Within HSE03+SOC, ZnBaSe2(101) surface (space group P42/m) (film 8.5 angstroms in thickness) is found to have an IP of 5.83 eV.
O substituting for C in Nb4ZnAlC2 (space group P-6m2) (1 in 8) was studied in SevenNet-0 (machine-learned potential), where its substitution energy E_sub equals -1.29 eV.
Within DFT (PBEsol), PdPtLa2Mg4(010) surface (space group Amm2) (film 6.4 angstroms in thickness) is found to have a DOS near EF (about ±0.2 eV) of 0.720 states/eV per atom.
Ni4Co5Ru (space group Pm) was studied in r2SCAN+rVV10, where its DOS near EF (about ±0.4 eV) equals 0.742 states/eV per atom, its spin polarisation in the vicinity of the Fermi level equals -51.36 % and its max. atomic spin moment ms equals 1.995 μ_B.
A neutral Te vacancy in ZnTe2V2O10 (space group P-1) (30-atom cell, from the pure elements) was studied in DFT (r2SCAN), where its formation energy E_f equals 6.19 eV.
W2TaHfC4 (space group P-1) was studied in DFT (r2SCAN), where its DOS near EF (about ±0.4 eV) equals 0.225 states/eV per atom.
Within DFT (r2SCAN), the neutral point defect Co_{Ir} in CoIrSc2 (space group Fm-3m) (32-atom supercell) is found to have a DOS near EF (about ±0.4 eV) of 0.410 states/eV per atom, a spin polarisation in the vicinity of the Fermi level of -9.32 %, a total magnetic moment per cell of 3.132 μ_B and a max. atomic spin moment ms of 1.282 μ_B.
BaPt2Cu3 (space group P6/mmm) was studied in r2SCAN+SOC, where its DOS near EF (about ±0.4 eV) equals 0.402 states/eV per atom.
Within DFT (r2SCAN), the (110) surface of Hf2RuRh (space group Fm-3m) (6.8 Å film) is found to have a mean nearest-neighbor separation of 2.737 Å, a film thickness t from the outermost nuclear positions of 4.640 Å and a minimum nearest-neighbour distance of 2.660 Å.
Within GW (G0W0 from r2SCAN), a sheet of Ga2TeS (space group P63mc) (2-layer) is found to have a calculated E_gap of 1.77 eV.
Ni3Al2AgCu9 (space group Cm) was studied in DFT (PBEsol), where its V/N equals 11.9 Å³ per atom.
Within DFT (r2SCAN), the neutral point defect Vac_{Pt} (site 1 of 5) in Pt14FeTa (space group P4/mmm) (32-atom supercell) is found to have a DOS near EF (about ±0.4 eV) of 0.917 states/eV per atom, a spin polarisation in the vicinity of the Fermi level of -4.98 %, a total magnetic moment per cell of 11.45 μ_B and a max. atomic spin moment ms of 3.648 μ_B.